DFT results

As measured, Co2Nb (Fd-3m) has a formation enthalpy of -13.7 kcal/mol (298 K). We ran r2SCAN+D3 on Co2Nb in I4/mmm, no. 139 and found that its formation enthalpy is -0.04 eV atom⁻¹.

When Zr9C8Sb2 in P-6m2, no. 187 is calculated with r²SCAN, the formation enthalpy is -0.91 eV atom⁻¹.

When W2O5Br2 in C2/m, no. 12 is calculated with r2SCANh, the formation enthalpy is -1.86 eV atom⁻¹.

We ran r²SCAN on Pb2HgLi in Cmmm, no. 65 and found that its formation enthalpy is -0.18 eV atom⁻¹.

When Al3RhO6 in R-3 is calculated with r2SCAN+rVV10, the formation enthalpy is -2.63 eV atom⁻¹.

We ran r2SCAN+rVV10 on IrNbAlTe5 in P21/m, no. 11 and found that its formation enthalpy is -0.46 eV atom⁻¹.

When Fe3Li2N3 in Cm, no. 8 is calculated with r²SCAN, the formation enthalpy is -0.25 eV atom⁻¹.

When YLaC2 in Pmn21, no. 31 is calculated with PBEsol, the formation enthalpy is -0.22 eV atom⁻¹.

We ran r2SCAN+rVV10 on Sn3MgAs2Br2 in P-3m1, no. 164 and found that its formation enthalpy is -0.66 eV atom⁻¹.

When WHf3N6 in R3, no. 146 is calculated with r²SCAN, the formation enthalpy is -1.47 eV atom⁻¹.

We ran r²SCAN on AgMnK2H6 in Fm-3m, no. 225 and found that its formation enthalpy is -0.13 eV atom⁻¹.

When chalcopyrite MgGeP2 is calculated with r2SCAN+rVV10, the formation enthalpy is -0.39 eV atom⁻¹.

We ran PBEsol on BeCo2 in I4/mcm, no. 140 and found that its formation enthalpy is -0.13 eV atom⁻¹.

We ran r²SCAN on HfSr3O5 in Pmc21, no. 26 and found that its formation enthalpy is -3.29 eV atom⁻¹.

We ran r2SCAN+U on CoCuO2 in P42/mmc, no. 131 and found that its formation enthalpy is -1.00 eV atom⁻¹.

When Tc3MnO8 in C222, no. 21 is calculated with r²SCAN, the formation enthalpy is -1.62 eV atom⁻¹.